First-principles data

crystal & case & theory & remark & result \\
\hline
bare cubic TaN(100), distorted & surface Ta atom (bonded to 5 N, and to Cl of the adsorbate; 0.5 Å below the adsorbate-free surface's top heavy atom) beside reacted HCl (split into Cl (on Ta) and H (on Ta)), coverage 0.65 per nm² & PBEsol ΔSCF on r2SCAN+rVV10 geometries & its lab check passed, but had no case like this; the thin slab distorts; the surface is metastable, as it has a lower form; the slab is probably too thin, so it may be 0.4 eV off; other products may be lower & E$_{B}$(Ta 4f7/2) − E$_{B}$(substrate Ta 4f7/2) 0.02 eV \\
α-cristobalite SiO$_{2}$(101) surface with 4.9 single silanol groups per nm² & Ta atom (in Cl3HOTa; bonded to O and 3 Cl, and to 2 O of the surface) of the adsorbed product of the step O-TaCl4* + H2O → O-TaCl3(OH)* + HCl (earlier: TaCl5 binds at O-H and loses Cl as HCl), coverage = 0.61/nm2 & HSE06 ΔSCF on r2SCAN+rVV10 geometries & not checked against measurements; the product may have lower forms; less sure for a transition metal in a compound & Ta 4f7/2 binding energy shift relative to Ta bonded to 5 Cl in gas-phase TaCl$_{5}$ -0.54 eV \\
bare Si(100), with buckled dimers (p(2×2)) & Ta atom (bonded to 5 Cl, and to Si of the surface) of intact adsorbed TaCl5, coverage 0.85 per nm² & HSE06 ΔSCF on r2SCAN+rVV10 geometries & not checked against measurements; partly dissociated, with a bond stretched by over 18%; at best metastable, as a reacted form is lower; less sure, as electrons probably drifted into a level that the hole pulls down; less sure for a transition metal in a compound & Ta 4f7/2 binding energy shift relative to Ta bonded to 5 Cl in gas-phase TaCl$_{5}$ -3.16 eV \\